Calculated properties

With r²SCAN, we obtain for an O atom (neighbours Ga at 1.89 Å (which has 4 O), In at 2.25 Å (5 O), In at 2.29 Å (5 O), In at 2.36 Å (5 O); 2.66 Å from the defect) at an O vacancy (charge +2; the missing O was bonded to 1 In, 1 Ga and 1 Zn; nearest metals In at 2.2 Å, Zn at 2.7 Å, Ga at 2.8 Å, Zn at 3.0 Å and Zn at 3.2 Å) in InGaZnO4 (amorphous, low density, 5.24 g/cm³) (remark: not checked against measurements; a learned potential made the glass; without the cell's charged background, about 0.2 eV higher per unit of positive charge; with the core hole its sign may differ) an initial-state ΔBE(O 1s) vs. the O mean in the defect-free film of 0.59 eV and a change in the atom's initial-state O 1s binding energy on introducing the defect of 0.58 eV.